First-principles data

CdCr$_{2}$Se$_{4}$ spinel was studied in LAK, where its Cr spin moment equals 3.00 μ_B.
Within RPBE, monoclinic Cr$_{2}$K$_{3}$P$_{3}$S$_{12}$ (space group P2$_{1}$/c) (remark: it relaxed far from the starting structure) is found to have a Cr spin moment of 2.69 μ_B.